transition-state theory on RPBE with PBEsol's prefactor predicts that an isolated Zn atom adsorbed at the B-type ledge of Ti(0001) (triangular microfacet geometry) (remark: the same calculation in r2SCAN+rVV10 missed its lab check on barriers; the prefactor is assumed, and may be tenfold off) has a Γ<sub>ex</sub> per path for step descent at 25 °C of 81000 s⁻¹, a Γ<sub>ex</sub> per path for step descent at 100 °C of 2.6e+06 s⁻¹, a Γ<sub>ex</sub> per path for step descent at 250 °C of 1.4e+08 s⁻¹ and a Γ<sub>ex</sub> per path for step descent at 400 °C of 1.2e+09 s⁻¹. transition-state theory on RPBE with PBEsol's prefactor predicts that one Sn adatom at the A step of Pt(111), the step with a square microfacet (remark: the same calculation in r2SCAN+rVV10 missed its lab check on barriers; the prefactor is assumed, and may be tenfold off) has a Γ<sub>ex</sub> per path for step descent at 25 °C of 2000 s⁻¹, a Γ<sub>ex</sub> per path for step descent at 100 °C of 130000 s⁻¹, a Γ<sub>ex</sub> per path for step descent at 250 °C of 1.4e+07 s⁻¹ and a Γ<sub>ex</sub> per path for step descent at 400 °C of 1.9e+08 s⁻¹. transition-state theory on PBEsol with r²SCAN+rVV10's prefactor gives a single Mn adatom at a close-packed step of Al(100) (remark: the same calculation in r2SCAN+rVV10 missed its lab check on barriers; the adatom is metastable, as it's lower once it enters or rearranges the surface; the prefactor is assumed, and may be tenfold off; only a scale, as the barrier is under 3 kT) a Γ<sub>ex</sub> per path for step descent at 250 °C of 4.3e+11 s⁻¹ and a Γ<sub>ex</sub> per path for step descent at 400 °C of 7.3e+11 s⁻¹. transition-state theory on PBEsol with r²SCAN+rVV10's prefactor predicts that a Nb monomer at a close-packed step on Ir(100) (remark: the same calculation in r2SCAN+rVV10 missed its lab check on barriers; the prefactor is assumed, and may be tenfold off) has a Γ<sub>ex</sub> per path for step descent at 25 °C of 4.8e-11 s⁻¹, a Γ<sub>ex</sub> per path for step descent at 100 °C of 1.8e-06 s⁻¹, a Γ<sub>ex</sub> per path for step descent at 250 °C of 0.30 s⁻¹ and a Γ<sub>ex</sub> per path for step descent at 400 °C of 230 s⁻¹.